First-principles data

According to r2SCAN+rVV10, an F atom (bonded to S, and to Hf of the surface) of intact adsorbed SF6 on clean m-HfO2(-111) (surface concentration Γ = 0.76 nm⁻²) has a bond length F-S of 1.60 Å, a bond length F-Hf (to the surface) of 2.63 Å and a height above the adsorbate-free surface's top heavy atom of 1.4 Å. At the r2SCAN level, carbon at the coincidence-lattice interface of copper (111) with the nitrogen-terminated (111) face of TiN (most stable site, solute coverage 1 atom per 0.66 nm², 4:3 coincidence cell, 30° rotation, TiN strained -2.4% and -2.4%) (remark: an idealized interface, with no sites tried inside the TiN) shows a shortest C-N distance from the solute of 1.27 Å, a Bader charge of the C solute of 0.34 e and a Voronoi volume of the C solute of 9.4 Å³. According to HSE06 on r2SCAN geometries, a Zn atom (bonded to 3 O; to 4 O without the defect; 2.53 Å from the defect) at an O vacancy (charge 0; the missing O was bonded to 1 In, 1 Ga and 2 Zn; nearest metals Ga at 1.8 Å, In at 2.3 Å, Zn at 2.5 Å, Zn at 2.5 Å and Zn at 3.2 Å) in glassy InGaZnO4 (remark: such values missed their lab check; a learned potential made the glass) has a quadrupole coupling C_Q of ⁶⁷Zn of 50.0 MHz. According to HISS, a missing O atom near the SiO2-on-Si3N4 interface (0.2 Å from interface 2 in a-SiO2, coordinated by 2 Si) (remark: one site in one model; the defect moves or rebonds away from this site; the same calculation in HSE06 missed its lab check) has a transition level above valence band of amorphous Si3N4 (+2/0) of 0.63 eV. According to r2SCAN+rVV10, pristine GaN(10-10) after adsorption of 9.1 HF/nm² (surface unit cell of 0.99 nm²) (remark: a rebuilt layer, which a real surface needn't reach) has a highest occupied level of the slab's upper half (relative to vacuum) of -6.58 eV and a lowest unoccupied level of the slab's upper half (relative to vacuum) of -2.99 eV. At the HSE06 level, Pt2B (space group P63/mmc) (r2SCAN lattice parameters and atomic positions) (remark: the lattice has imaginary phonons at 295 K in one or more functionals) shows a ballistic conductance per area (across the (0001) plane) of 0.730 ×10¹⁵ S/m², a ballistic conductance per area (across the (10-10) plane) of 0.857 ×10¹⁵ S/m², a ballistic conductance per area (across the (11-20) plane) of 0.882 ×10¹⁵ S/m² and a ballistic conductance per area (across the (10-11) plane) of 0.860 ×10¹⁵ S/m². According to a collision-limit estimate on ωB97M(2)//PBE0-D3(BJ), the gas-phase reaction Sb(SiMe3)3 → Sb(SiMe3)2 + SiMe3 (remark: not checked against measurements) has a log10 of an upper bound on the high-pressure rate constant in s⁻¹ (200 °C) of -10.0, a log10 of an upper bound on the high-pressure rate constant in s⁻¹ (300 °C) of -4.7 and a log10 of an upper bound on the high-pressure rate constant in s⁻¹ (400 °C) of -0.9. At the r2SCAN-D4//ωB97X-D3(BJ) level, Si(SiH3)F3(g) dissociating to SiF3(g) and SiH3(g) (remark: not checked against measurements) shows a bond dissociation energy at 0 K of 3.28 eV. According to ωB97M-V/SMD//B3LYP-D4 with 12 explicit outer waters plus a DLPNO-CCSD(T) correction found without them, the reaction [GeF3(OH)(H2O)2](aq) ⇌ [GeF3(OH)2]⁻(aq) + H2O + H⁺(aq) (remark: the same calculation in ωB97M-V/SMD missed its lab check; the method's mean absolute error on like measurements is 1.9 log units) has a pKa at 25 °C of 2.9. According to r2SCAN+rVV10, Hf(MeCp)2Me(OMe) adsorbed on Si(100)-(2×1), with one H on each dimer atom (coverage 0.42 per nm², intact) has a net Bader charge on the adsorbate of -0.01 e and a vacuum level shift on adsorption of -0.28 eV. According to transition-state theory on HSE06-D3(BJ)//r2SCAN+rVV10, dicobalt hexacarbonyl tert-butylacetylene adsorbed on a-SiO2 (4.1 OH/nm²) (cell footprint 1.45 nm², gas pressure set to 10 Pa) (remark: not checked against measurements; one patch of a glass that a learned potential made; the slab has a lower form) has a log10 of the equilibrium fractional coverage by the intact molecule, ignoring reactions (250 °C) of -5.3. At the rev-vdW-DF2 on r2SCAN+rVV10 geometries level, one F atom on free-standing graphene with a six-atom hole (one ring) whose 6 rim atoms each carry one H (remark: barely checked against measurements) shows a binding energy (at its deepest site, against the free atom, positive if bound) of 2.99 eV and an energy relative to ½ F2 (at its deepest site) of -1.82 eV. At the r2SCAN+rVV10//rev-vdW-DF2 level, the reaction Ta((CH3)3CN)(NH)* → Ta((CH3)3CNH)N* on N-terminated ε-TaN(10-11) (remark: the same calculation in rev-vdW-DF2 missed its lab check) shows an activation barrier from the adsorbed reactant of 2.07 eV. At the ωB97M-V/C-PCM//B3LYP-D4 level, HF attack in aqueous solution that breaks the Si–Si bond of Si(OH)2-Si on a (100)-type edge of a ten-atom silicon cage passivated with hydrogen (3 extra explicit H2O, [etchant] = 1 M, associative pathway) (remark: this method missed its lab check) shows a Gibbs energy of the reactant complex relative to the separated reactants (25 °C) of 16.9 kJ/mol, a Gibbs energy of the first transition state relative to the separated reactants (Si-F forms and 2 H transfers, 25 °C) of 69.7 kJ/mol, a Gibbs energy of the first intermediate relative to the separated reactants (adduct, 25 °C) of 64.1 kJ/mol, a Gibbs energy of the second intermediate relative to the separated reactants (with the bond broken and a new group on the center, 25 °C) of 53.1 kJ/mol, a Gibbs energy of the third transition state relative to the separated reactants (2 H transfers, 25 °C) of 55.9 kJ/mol and a Gibbs energy of the product complex relative to the separated reactants (25 °C) of -88.3 kJ/mol. According to scalar-relativistic PBE0, the sulfur–palladium neutral-atom pair in isolation (lowest state found, referenced to the free atoms) (remark: not checked against measurements) has an interaction energy (1.2 Å apart) of 37.32 eV, an interaction energy (1.3 Å apart) of 22.23 eV, an interaction energy (1.4 Å apart) of 12.63 eV, an interaction energy (1.5 Å apart) of 6.449 eV, an interaction energy (1.6 Å apart) of 2.494 eV and an interaction energy (1.8 Å apart) of -1.456 eV. At the transition-state theory on optB88-vdW//r2SCAN+rVV10 level, hexamethyldisilazane adsorbed on bare molybdenum(110) (1.12 nm² surface unit cell) (remark: not checked against measurements) shows a Arrhenius activation energy of molecular desorption (250 °C) of 0.91 eV, a log10 of the rate constant of molecular desorption in s⁻¹ (150 °C) of 8.7, a log10 of the rate constant of molecular desorption in s⁻¹ (250 °C) of 10.8, a log10 of the rate constant of molecular desorption in s⁻¹ (350 °C) of 12.2 and a log10 of the rate constant of molecular desorption in s⁻¹ (450 °C) of 13.2. At the rev-vdW-DF2 level, Nb(CH3)2Cl(ads) on NbSi2(10-12) with Si termination (remark: the surface itself rearranges) shows a shortest bond from adsorbate Nb to surface Si of 2.60 Å, a shortest bond from adsorbate Nb to surface Nb of 2.95 Å, a shortest bond from adsorbate C to surface Nb of 2.57 Å, a shortest bond from adsorbate Cl to surface Nb of 2.60 Å, a longest Nb-C bond length within the adsorbate of 2.26 Å and a Nb-Cl bond length within the adsorbate of 2.50 Å. According to transition-state theory on ωB97M-V//PBE0-D3(BJ), the gas-phase reaction Zn(OEt)2 → Zn(OH)(OEt) + C2H4 (remark: not checked against measurements) has a log10 of the high-pressure rate constant in s⁻¹ (200 °C) of -14.2, a log10 of the high-pressure rate constant in s⁻¹ (300 °C) of -9.2 and a log10 of the high-pressure rate constant in s⁻¹ (400 °C) of -5.7. At the rev-vdW-DF2//r2SCAN+rVV10 level, H2 adsorbed on β-Si3N4(0001) with 6.0 OH and 6.0 NH per nm², carrying the product of O-H* + Ru(EtCp)2 → O-Ru(EtCp)* + EtCpH (1.50 nm² surface unit cell) (remark: not checked against measurements; includes a rearrangement of the surface; the slab has a lower form) shows a molecular adsorption energy (negative if bound) of -0.41 eV. At the r2SCAN + T-matrix level, Hf on a lattice site in cubic diamond (C) (electrically neutral) (remark: not checked against measurements) shows a resonant phonon-scattering frequency of 3.4 THz. According to r2SCAN+rVV10, HF on the bare (001) surface of TiSi2 in the C54 structure (0.64 intact molecules per nm²) (remark: the thin slab distorts; the surface is metastable, as it has a lower form) has a deformation energy of the surface of 0.04 eV, a deformation energy of the adsorbate of 0.09 eV, an interaction energy of the deformed adsorbate and surface of -0.86 eV, a nonlocal dispersion term of the adsorption energy of -0.09 eV, a zero-point energy change on adsorption of 0.02 eV and a highest harmonic wavenumber of the adsorbate of 2833 cm-1. At the LAK on r2SCAN geometries level, an O atom (bonded to 1 In and 2 Ga at 1.85 to 2.15 Å) in amorphous indium gallium zinc oxide with an atomic ratio of In:Ga:Zn = 2:2:1 (defect-free, melt-quenched sample 6) (remark: such values missed their lab check; a learned potential made the glass) shows a quadrupole coupling C_Q of ¹⁷O of 4.64 MHz. At the r2SCAN ΔSCF on HSE06 geometries level, an O atom (bonded to 2 Si at 1.62 to 1.63 Å with an angle of 145°; 2.6 Å from the defect's centre; 1.5 Å into the amorphous SiO2 from the interface) at an O vacancy with added F (charge +1; 1.8 Å into the amorphous SiO2 from the interface) in a stack of SiO2 on Si0.75Ge0.25(001) strained to Si (remark: atoms' shifts narrowly missed their lab check; one small model of the interface; the alloy is an ordered stand-in) shows a core-level O 1s binding-energy shift (relative to the mean line inside the amorphous SiO2 without the defect) of 0.10 eV. At the r2SCAN + transition-state theory level, O vacancy in amorphous In–Ga–O with a cation ratio In:Ga of 2:1 (structure 5, 180 atoms per cell) (remark: a learned potential made the glass; not checked against measurements; corrected for the glass's own relaxation) shows an activation energy of the defect's diffusivity (charge +2, 100 to 400 °C) of 1.23 eV and a log10 of the diffusivity's Arrhenius prefactor in cm²/s (charge +2, 100 to 400 °C) of -1.6.